Computed values

## hydroxylated (-111) face of monoclinic-phase ZrO2 bearing 4.5 bridging OH groups per square nanometer, surface Zr atom (bonded to 6 O, and to N of the adsorbate; 1.6 Å below the adsorbate-free surface's top heavy atom) beside intact adsorbed 1,2,4-triazole, surface coverage 0.75 nm⁻²
r2SCAN on r2SCAN+rVV10 geometries results
ground-state partial charge on Zr from Bader analysis: 2.65 e
Bader charge on core-ionised Zr, counting the hole's positive charge: 2.71 e

## ordered Hf0.5Zr0.5O2 (space group No. 7), defect pair of a N-on-O substitution and a Ti-on-Hf substitution (N_O–Ti_Hf), polar orthorhombic phase, alternating Hf/Zr (001) layers, charge state -1, O site coordinated by 2 Hf (2.12–2.24 Å) and 2 Zr (2.15–2.26 Å)
r²SCAN results
Bader atomic charge at a single Zr site (distance to defect centre: 3.9 Å): 2.66 e
Bader atomic charge at a single Hf site (distance to defect centre: 4.6 Å): 2.65 e
Bader atomic charge at a single O site (distance to defect centre: 4.9 Å): -1.33 e

## hydroxylated hexagonal La2O3(0001), with 10.0 OH per nm², Zr atom (in C4H13N2OZr; bonded to 2 N and O, and to 3 O of the surface) of the adsorbed product of the step O-Zr(NMe2)3* + H2O → O-Zr(NMe2)2(OH)* + HNMe2 (earlier: Zr(NMe2)4 binds at O-H and loses NMe2 as HNMe2), coverage 0.83 per nm²
r2SCAN on r2SCAN+rVV10 geometries results
remark: one of several forms of this termination; the surface is metastable, as it has a lower form; the product may have lower forms
ground-state partial charge on Zr from Bader analysis: 2.56 e

## an extra Zr atom in amorphous HfO2, charge +4, mean over cells' lowest sites
r²SCAN results
remark: a learned potential made the glass
Bader charge of Zr: 2.66 e
total spin moment M_tot: 0.0 μ_B

## zircon (ZrSiO4), defect pair of a missing Zr atom and a H interstitial (v_Zr–H_i), charge -1, atom: Zr with 7 O at 1.98 to 2.24 Å, 3.6 Å from the defect
r²SCAN results
ground-state q_Bader(Zr): 2.73 e
defect-induced change in the Bader charge on zirconium: -0.02 e